compound & case & functional & remark & peak interlayer shear stress (out of AbBcBbA BaAcAaB stacking) [MPa] \\
\hline
bilayer of WSiGeN4 (N-Si-N-W-N-Ge-N from the bottom) on WSi2N4 sliding from AbBcBbA BaAcAaB to AbBcBbA CbBaBbC stacking & sites lettered from the bottom, anions in capitals, strained to a common lattice & DFT-LDA & not checked against measurements & 1298 \\